1. Nb3Si5As (space group C2): r²SCAN mean distance from the Si site to its 10 nearest neighbours 2.711 Å